Relaxed structures from a DFT study of interstitial Cr at the Frank partial of vacancy type in Si (Fd-3m)

They can include metastable forms and reference structures, such as a clean host or a free molecule. Learned potentials proposed many of the starting structures, and made any amorphous part.

The defect in the dipole's cell (CrSi616, charge +1, net moment 5 μB), relaxed in r2SCAN:
617
Lattice="21.269 -20.057 -2.2998 19.0102 20.057 1.6686 0 0 15.3992" pbc="T T T"
Si 31.867 -7.054 -0.559
Si 34.045 -6.054 -0.591
Si 34.06 -3.66 -0.617
Si 29.596 -3.152 -0.616
Si 36.291 -2.792 -0.622
Si 23.001 -13.382 -0.361
Si 23.031 -11.03 -0.366
Si 29.717 -10.594 -0.448
Si 25.259 -10.157 -0.395
Si 25.292 -7.798 -0.396
Si 20.736 -7.3 -0.358
Si 27.482 -6.794 -0.436
Si 20.725 -4.994 -0.353
Si 27.512 -4.415 -0.424
Si 22.927 -4.219 -0.364
Si 18.592 -1.137 -0.368
Si 18.446 -17.279 -0.336
Si 20.718 -16.523 -0.345
Si 20.745 -14.173 -0.34
Si 16.19 -13.323 -0.299
Si 16.2 -10.96 -0.293
Si 18.483 -10.343 -0.328
Si 18.496 -8.024 -0.336
Si 14.019 -6.883 -0.293
Si 14.035 -4.549 -0.329
Si 16.34 -4.172 -0.345
Si 22.74 -1.941 -0.296
Si 11.762 -9.716 -0.194
Si 11.73 -7.328 -0.163
Si 24.847 -1.114 -0.237
Si 7.361 -6.053 -0.083
Si 24.769 1.151 -0.137
Si 27.036 1.361 -0.071
Si 7.395 -3.634 -0.042
Si 9.664 -2.886 -0.047
Si 2.824 -0.38 0.043
Si 7.314 0.44 0.13
Si 9.549 -0.347 0.241
Si 30.762 0.308 1.072
Si 32.999 -0.456 1.195
Si 30.745 -3.895 1.317
Si 32.931 -2.887 1.309
Si 13.176 -1.368 1.275
Si 39.71 -0.38 1.305
Si 37.464 0.393 1.281
Si 30.697 2.854 1.335
Si 30.727 -6.324 1.368
Si 15.454 -1.139 1.432
Si 32.929 3.669 1.376
Si 32.921 6.085 1.412
Si 26.373 -13.254 1.537
Si 26.4 -10.877 1.524
Si 28.58 -9.878 1.483
Si 28.618 -7.488 1.476
Si 24.128 -7.133 1.536
Si 26.318 -3.851 1.525
Si 15.427 1.127 1.53
Si 28.557 7.356 1.485
Si 28.524 9.745 1.519
Si 21.867 -17.286 1.577
Si 24.124 -16.487 1.569
Si 17.323 -14.125 1.617
Si 24.145 -14.124 1.561
Si 19.601 -13.422 1.59
Si 19.626 -11.083 1.591
Si 21.881 -10.313 1.564
Si 15.112 -10.095 1.641
Si 21.9 -7.98 1.562
Si 15.108 -7.751 1.627
Si 17.398 -7.243 1.592
Si 17.417 -4.945 1.581
Si 24.125 -4.803 1.551
Si 19.635 -4.228 1.575
Si 12.966 -3.656 1.594
Si 19.604 -1.922 1.567
Si 21.746 -1.15 1.629
Si 17.534 1.949 1.605
Si 26.272 6.909 1.613
Si 24.081 10.983 1.617
Si 24.097 13.344 1.626
Si 12.838 -10.642 1.716
Si 26.044 -1.56 1.698
Si 21.687 1.149 1.683
Cr 28.232 2.623 1.731
Si 17.353 4.228 1.679
Si 23.937 4.186 1.666
Si 12.773 4.422 1.738
Si 26.24 4.574 1.661
Si 19.552 5.008 1.671
Si 19.545 7.314 1.677
Si 14.991 7.808 1.714
Si 21.782 8.044 1.657
Si 15.025 10.167 1.714
Si 21.8 10.362 1.651
Si 17.253 11.043 1.686
Si 17.285 13.395 1.682
Si 19.539 14.188 1.663
Si 19.569 16.538 1.669
Si 21.842 17.293 1.662
Si 8.415 -6.996 1.825
Si 10.659 -6.37 1.788
Si 10.663 -3.951 1.836
Si 23.828 1.919 1.79
Si 12.802 6.8 1.753
Si 10.568 10.599 1.766
Si 3.981 -3.55 1.911
Si 6.251 -2.801 1.9
Si 3.998 2.802 1.944
Si 10.692 3.147 1.932
Si 6.233 3.663 1.935
Si 6.243 6.057 1.909
Si 8.421 7.058 1.876
Si 6.198 -0.388 2.03
Si 27.705 0.096 2.039
Si 3.962 0.409 1.98
Si 10.566 0.681 2.222
Si 29.737 -0.699 2.96
Si 12.604 -0.119 3.142
Si 34.095 0.394 3.147
Si 34.06 -3.661 3.241
Si 29.603 -3.16 3.241
Si 36.292 -2.792 3.229
Si 36.331 -0.398 3.196
Si 31.867 -7.053 3.293
Si 34.045 -6.054 3.263
Si 34.043 2.809 3.288
Si 36.311 3.568 3.266
Si 29.717 -10.594 3.402
Si 27.482 -6.792 3.412
Si 27.512 -4.413 3.427
Si 16.45 -1.902 3.377
Si 14.22 1.583 3.45
Si 29.638 4.018 3.398
Si 29.619 6.424 3.398
Si 31.872 7.026 3.358
Si 18.447 -17.279 3.516
Si 20.719 -16.522 3.505
Si 20.746 -14.172 3.51
Si 23.001 -13.382 3.489
Si 23.031 -11.03 3.484
Si 18.485 -10.34 3.521
Si 25.259 -10.157 3.454
Si 18.499 -8.021 3.513
Si 25.292 -7.797 3.454
Si 20.739 -7.296 3.492
Si 20.731 -4.989 3.496
Si 14.035 -4.548 3.52
Si 16.341 -4.171 3.505
Si 22.933 -4.21 3.487
Si 18.592 -1.137 3.482
Si 18.537 1.163 3.534
Si 25.172 7.774 3.544
Si 25.173 10.12 3.533
Si 27.446 10.672 3.463
Si 16.19 -13.322 3.55
Si 16.202 -10.959 3.557
Si 14.02 -6.882 3.557
Si 22.755 -1.93 3.557
Si 24.864 -1.101 3.634
Si 20.679 1.937 3.598
Si 13.971 3.868 3.638
Si 20.644 4.242 3.591
Si 16.159 4.821 3.614
Si 22.859 4.969 3.588
Si 16.158 7.148 3.631
Si 22.883 7.266 3.578
Si 18.383 7.997 3.606
Si 18.404 10.329 3.606
Si 13.885 10.885 3.645
Si 20.657 11.101 3.581
Si 13.914 13.261 3.634
Si 20.685 13.439 3.583
Si 16.14 14.136 3.61
Si 22.962 14.143 3.559
Si 16.164 16.499 3.603
Si 18.42 17.3 3.597
Si 11.762 -9.713 3.659
Si 11.73 -7.325 3.688
Si 24.852 1.165 3.723
Si 27.28 3.763 3.705
Si 11.667 7.494 3.69
Si 11.705 9.884 3.685
Si 7.361 -6.053 3.767
Si 7.395 -3.634 3.808
Si 9.664 -2.886 3.803
Si 9.561 6.325 3.8
Si 2.824 -0.38 3.893
Si 0.578 0.394 3.87
Si 27.134 1.411 3.911
Si 7.367 2.877 3.863
Si 9.548 3.894 3.85
Si 7.314 0.44 3.98
Si 9.549 -0.348 4.09
Si 30.749 0.351 4.934
Si 32.982 -0.433 5.047
Si 13.177 -1.368 5.124
Si 37.466 0.394 5.133
Si 30.727 -6.324 5.221
Si 30.745 -3.895 5.174
Si 32.923 -2.872 5.16
Si 39.711 -0.38 5.156
Si 30.63 2.894 5.241
Si 32.897 3.655 5.224
Si 28.58 -9.876 5.332
Si 28.617 -7.486 5.326
Si 15.455 -1.138 5.282
Si 32.926 6.075 5.263
Si 21.867 -17.286 5.428
Si 24.125 -16.487 5.419
Si 24.145 -14.124 5.411
Si 19.601 -13.421 5.44
Si 26.373 -13.253 5.386
Si 19.627 -11.083 5.441
Si 26.4 -10.876 5.374
Si 21.881 -10.314 5.414
Si 21.9 -7.981 5.412
Si 17.398 -7.243 5.441
Si 24.127 -7.135 5.386
Si 17.418 -4.945 5.43
Si 24.125 -4.807 5.402
Si 19.636 -4.227 5.424
Si 26.315 -3.856 5.376
Si 12.967 -3.656 5.444
Si 19.605 -1.922 5.415
Si 15.428 1.127 5.38
Si 28.551 7.365 5.352
Si 28.522 9.75 5.374
Si 17.324 -14.124 5.467
Si 15.112 -10.095 5.49
Si 15.108 -7.751 5.476
Si 21.747 -1.149 5.478
Si 21.7 1.15 5.526
Si 17.535 1.95 5.454
Si 17.354 4.228 5.528
Si 23.905 4.189 5.526
Si 19.552 5.008 5.52
Si 26.259 6.938 5.478
Si 19.545 7.314 5.526
Si 21.783 8.043 5.507
Si 21.8 10.361 5.501
Si 17.252 11.043 5.536
Si 24.081 10.982 5.467
Si 24.097 13.344 5.475
Si 17.285 13.395 5.532
Si 19.539 14.188 5.513
Si 19.569 16.538 5.519
Si 21.841 17.294 5.511
Si 12.838 -10.645 5.564
Si 10.66 -6.369 5.638
Si 26.076 -1.566 5.558
Si 23.845 1.917 5.631
Si 12.772 4.422 5.588
Si 26.192 4.615 5.594
Si 12.802 6.8 5.603
Si 14.991 7.808 5.563
Si 15.025 10.167 5.564
Si 10.568 10.599 5.617
Si 8.415 -6.994 5.677
Si 10.663 -3.95 5.686
Si 6.251 -2.801 5.75
Si 8.421 7.058 5.726
Si 3.981 -3.55 5.76
Si 3.962 0.409 5.83
Si 3.998 2.802 5.794
Si 10.692 3.147 5.782
Si 6.233 3.663 5.785
Si 6.243 6.057 5.759
Si 6.199 -0.388 5.88
Si 27.698 0.13 5.88
Si 10.566 0.681 6.072
Si 29.729 -0.675 6.803
Si 36.328 -0.396 7.045
Si 12.603 -0.12 6.992
Si 34.093 0.402 6.997
Si 31.867 -7.054 7.144
Si 34.044 -6.049 7.112
Si 34.057 -3.654 7.088
Si 29.596 -3.144 7.088
Si 36.29 -2.79 7.079
Si 34.038 2.816 7.13
Si 36.307 3.569 7.114
Si 16.45 -1.902 7.226
Si 29.626 3.978 7.197
Si 29.628 6.397 7.243
Si 31.872 7.023 7.203
Si 23.001 -13.382 7.339
Si 23.031 -11.03 7.334
Si 29.717 -10.593 7.251
Si 25.259 -10.157 7.304
Si 25.292 -7.797 7.304
Si 20.737 -7.298 7.341
Si 27.482 -6.792 7.263
Si 20.728 -4.992 7.346
Si 27.512 -4.413 7.278
Si 22.929 -4.216 7.336
Si 18.592 -1.137 7.33
Si 14.218 1.583 7.298
Si 27.445 10.676 7.317
Si 18.445 -17.278 7.364
Si 20.718 -16.522 7.355
Si 20.746 -14.172 7.36
Si 16.189 -13.323 7.399
Si 16.202 -10.96 7.407
Si 18.484 -10.342 7.371
Si 18.498 -8.023 7.363
Si 14.02 -6.883 7.407
Si 14.035 -4.549 7.37
Si 16.341 -4.171 7.354
Si 22.753 -1.937 7.405
Si 18.543 1.162 7.38
Si 20.685 1.937 7.442
Si 20.635 4.242 7.446
Si 22.882 7.266 7.431
Si 25.167 7.789 7.408
Si 25.17 10.131 7.389
Si 20.656 11.102 7.43
Si 20.685 13.44 7.433
Si 22.961 14.144 7.408
Si 18.421 17.3 7.447
Si 11.762 -9.715 7.507
Si 11.73 -7.327 7.537
Si 24.86 -1.112 7.476
Si 27.326 3.673 7.454
Si 13.97 3.869 7.487
Si 16.158 4.821 7.463
Si 22.847 4.969 7.452
Si 16.157 7.148 7.48
Si 11.667 7.494 7.54
Si 18.382 7.998 7.456
Si 11.706 9.884 7.536
Si 18.403 10.33 7.456
Si 13.885 10.885 7.496
Si 13.915 13.26 7.485
Si 16.141 14.136 7.461
Si 16.165 16.499 7.454
Si 7.361 -6.051 7.618
Si 24.833 1.153 7.579
Si 7.395 -3.633 7.658
Si 9.664 -2.885 7.653
Si 2.825 -0.38 7.743
Si 0.579 0.394 7.72
Si 27.11 1.383 7.741
Si 7.368 2.877 7.713
Si 9.548 3.894 7.7
Si 9.561 6.325 7.65
Si 7.314 0.44 7.83
Si 9.549 -0.347 7.941
Si 30.744 0.36 8.781
Si 32.976 -0.43 8.894
Si 30.741 -3.889 9.019
Si 32.92 -2.868 9.008
Si 13.177 -1.369 8.974
Si 39.71 -0.379 9.005
Si 37.464 0.395 8.981
Si 30.725 -6.32 9.068
Si 15.455 -1.139 9.131
Si 30.625 2.901 9.074
Si 32.893 3.654 9.07
Si 32.925 6.073 9.11
Si 26.373 -13.253 9.236
Si 26.4 -10.877 9.223
Si 28.58 -9.877 9.182
Si 28.618 -7.487 9.176
Si 24.125 -7.137 9.236
Si 26.311 -3.86 9.226
Si 15.428 1.126 9.226
Si 28.555 7.354 9.191
Si 28.524 9.742 9.221
Si 21.867 -17.286 9.277
Si 24.124 -16.487 9.269
Si 17.322 -14.126 9.315
Si 24.145 -14.124 9.261
Si 19.6 -13.423 9.29
Si 19.625 -11.084 9.291
Si 21.88 -10.315 9.264
Si 15.111 -10.097 9.339
Si 21.898 -7.983 9.262
Si 15.107 -7.753 9.326
Si 17.397 -7.244 9.291
Si 17.416 -4.947 9.28
Si 24.122 -4.81 9.251
Si 19.634 -4.229 9.274
Si 12.966 -3.657 9.293
Si 19.603 -1.923 9.264
Si 21.745 -1.15 9.325
Si 17.534 1.95 9.299
Si 26.266 6.909 9.317
Si 24.078 10.991 9.318
Si 24.095 13.35 9.326
Si 12.838 -10.648 9.413
Si 26.066 -1.573 9.406
Si 21.691 1.149 9.378
Si 17.348 4.228 9.379
Si 23.938 4.186 9.365
Si 12.773 4.422 9.438
Si 26.242 4.575 9.36
Si 19.544 5.009 9.372
Si 19.543 7.315 9.376
Si 14.992 7.807 9.414
Si 21.779 8.046 9.357
Si 15.026 10.166 9.415
Si 21.799 10.364 9.351
Si 17.253 11.043 9.386
Si 17.285 13.395 9.383
Si 19.539 14.188 9.363
Si 19.57 16.538 9.369
Si 21.842 17.293 9.361
Si 8.416 -6.997 9.526
Si 10.66 -6.37 9.487
Si 10.663 -3.951 9.536
Si 23.832 1.916 9.48
Si 12.802 6.8 9.453
Si 10.569 10.599 9.467
Si 3.981 -3.549 9.612
Si 6.251 -2.801 9.6
Si 3.999 2.802 9.644
Si 10.692 3.147 9.632
Si 6.233 3.663 9.635
Si 6.243 6.058 9.609
Si 8.421 7.059 9.576
Si 6.199 -0.387 9.73
Si 27.685 0.126 9.715
Si 3.962 0.409 9.68
Si 10.567 0.681 9.922
Si 29.72 -0.677 10.642
Si 12.606 -0.119 10.842
Si 34.091 0.401 10.844
Si 34.056 -3.654 10.935
Si 29.593 -3.143 10.936
Si 36.289 -2.79 10.928
Si 36.327 -0.396 10.894
Si 31.866 -7.053 10.991
Si 34.043 -6.049 10.96
Si 34.036 2.815 10.976
Si 36.305 3.568 10.964
Si 29.626 3.971 11.038
Si 29.717 -10.593 11.101
Si 27.482 -6.793 11.113
Si 27.511 -4.416 11.125
Si 16.449 -1.903 11.076
Si 14.223 1.583 11.149
Si 29.627 6.391 11.088
Si 31.871 7.02 11.051
Si 18.445 -17.278 11.212
Si 20.718 -16.523 11.204
Si 20.745 -14.173 11.21
Si 23.001 -13.382 11.189
Si 16.187 -13.325 11.249
Si 23.031 -11.03 11.184
Si 18.482 -10.344 11.221
Si 25.259 -10.158 11.154
Si 18.496 -8.025 11.213
Si 25.292 -7.798 11.153
Si 20.736 -7.301 11.191
Si 20.725 -4.994 11.195
Si 14.034 -4.55 11.22
Si 16.34 -4.173 11.204
Si 22.926 -4.218 11.185
Si 18.591 -1.138 11.179
Si 18.531 1.162 11.229
Si 25.168 7.787 11.237
Si 25.171 10.129 11.231
Si 27.447 10.671 11.163
Si 16.2 -10.963 11.256
Si 14.019 -6.884 11.256
Si 22.744 -1.939 11.254
Si 24.851 -1.117 11.321
Si 20.67 1.937 11.287
Si 27.323 3.669 11.271
Si 13.97 3.868 11.339
Si 20.639 4.243 11.289
Si 16.158 4.82 11.315
Si 22.852 4.969 11.28
Si 16.158 7.147 11.331
Si 22.882 7.266 11.276
Si 18.383 7.997 11.307
Si 18.404 10.329 11.307
Si 13.885 10.886 11.345
Si 20.656 11.102 11.282
Si 13.914 13.262 11.334
Si 20.685 13.44 11.283
Si 16.14 14.136 11.311
Si 22.961 14.145 11.26
Si 16.164 16.499 11.303
Si 18.42 17.301 11.297
Si 11.762 -9.717 11.355
Si 11.73 -7.328 11.387
Si 24.828 1.148 11.423
Si 11.667 7.494 11.39
Si 11.706 9.883 11.385
Si 7.361 -6.053 11.466
Si 7.395 -3.634 11.507
Si 9.664 -2.886 11.503
Si 9.561 6.326 11.5
Si 2.824 -0.38 11.593
Si 0.578 0.394 11.569
Si 27.105 1.379 11.574
Si 7.368 2.877 11.563
Si 9.548 3.894 11.55
Si 7.314 0.441 11.68
Si 9.549 -0.347 11.79
Si 30.743 0.348 12.625
Si 32.978 -0.435 12.741
Si 13.178 -1.368 12.824
Si 37.464 0.394 12.83
Si 30.726 -6.322 12.917
Si 30.742 -3.891 12.865
Si 32.922 -2.872 12.857
Si 39.71 -0.379 12.854
Si 30.624 2.884 12.912
Si 32.889 3.65 12.918
Si 28.58 -9.877 13.032
Si 28.618 -7.487 13.026
Si 15.456 -1.139 12.981
Si 32.923 6.069 12.958
Si 28.555 7.348 13.037
Si 21.867 -17.286 13.126
Si 24.124 -16.487 13.119
Si 24.145 -14.124 13.111
Si 19.599 -13.423 13.14
Si 26.373 -13.253 13.086
Si 19.625 -11.084 13.14
Si 26.4 -10.877 13.074
Si 21.879 -10.316 13.113
Si 21.897 -7.984 13.111
Si 17.395 -7.246 13.141
Si 24.124 -7.14 13.085
Si 17.415 -4.948 13.13
Si 24.119 -4.813 13.1
Si 19.633 -4.23 13.124
Si 26.31 -3.868 13.075
Si 12.966 -3.656 13.143
Si 19.599 -1.924 13.114
Si 15.428 1.127 13.08
Si 26.211 4.607 13.145
Si 28.525 9.739 13.07
Si 17.322 -14.125 13.165
Si 15.108 -10.101 13.189
Si 15.105 -7.755 13.176
Si 26.059 -1.583 13.247
Si 21.74 -1.151 13.174
Si 21.673 1.149 13.221
Si 17.536 1.949 13.154
Si 17.354 4.227 13.229
Si 23.918 4.191 13.207
Si 19.553 5.007 13.221
Si 26.26 6.934 13.156
Si 19.545 7.314 13.226
Si 21.783 8.043 13.206
Si 21.8 10.361 13.201
Si 17.252 11.043 13.236
Si 24.081 10.982 13.168
Si 24.097 13.344 13.176
Si 17.285 13.395 13.232
Si 19.539 14.188 13.213
Si 19.569 16.538 13.219
Si 21.842 17.294 13.212
Si 12.833 -10.652 13.263
Si 10.66 -6.37 13.337
Si 23.809 1.922 13.309
Si 12.772 4.422 13.288
Si 12.802 6.799 13.302
Si 14.991 7.807 13.263
Si 15.025 10.166 13.264
Si 10.568 10.6 13.316
Si 8.416 -6.997 13.375
Si 10.663 -3.951 13.386
Si 6.251 -2.801 13.449
Si 8.421 7.059 13.426
Si 3.981 -3.55 13.461
Si 27.701 0.096 13.525
Si 3.962 0.409 13.53
Si 3.998 2.802 13.494
Si 10.692 3.147 13.482
Si 6.233 3.663 13.484
Si 6.243 6.058 13.459
Si 6.199 -0.388 13.579
Si 10.566 0.681 13.772
Si 29.723 -0.69 14.492
Si 36.329 -0.398 14.742
Si 12.604 -0.12 14.692
Si 34.092 0.396 14.693
Si 34.039 2.811 14.82
Si 36.308 3.568 14.814
Si 16.45 -1.902 14.927
Si 29.617 3.953 14.874
Si 29.62 6.382 14.94
Si 31.865 7.013 14.897
Si 14.22 1.583 14.999
Si 27.274 3.697 15.039
Si 27.447 10.672 15.011
Si 18.538 1.163 15.084
Si 20.68 1.937 15.146
Si 20.646 4.242 15.143
Si 22.862 4.968 15.14
Si 22.884 7.265 15.129
Si 25.172 7.776 15.096
Si 25.174 10.121 15.086
Si 20.657 11.101 15.13
Si 20.685 13.439 15.133
Si 22.962 14.143 15.109
Si 18.42 17.3 15.146
Si 13.971 3.868 15.188
Si 16.159 4.82 15.164
Si 16.158 7.147 15.18
Si 11.667 7.494 15.24
Si 18.383 7.997 15.156
Si 11.705 9.883 15.234
Si 18.404 10.329 15.156
Si 13.885 10.885 15.194
Si 13.915 13.261 15.181
Si 16.14 14.136 15.16
Si 16.164 16.499 15.152
Si 9.561 6.325 15.35
Si 0.578 0.394 15.419
Si 7.367 2.877 15.413
Si 9.548 3.894 15.4
